Calculated properties

* SnPaSb [P4/nmm, tetragonal]: r2SCAN+rVV10 shear modulus 49 GPa, Young's modulus 124 GPa
* BeRb₂SiS₄ [C2, monoclinic]: DFT-PBE net magnetic moment 0.00 μB/atom
* AgCaNaC₄ [R3m, rhombohedral]: DFT-r2SCAN formation energy 0.26 eV/atom
* FeGaCl3 [P-1]: r2SCAN+U+rVV10 largest atomic moment 3.56 μB, magnetisation 0.00 T, lead of parallel spins over the best other order -49.6 meV per magnetic atom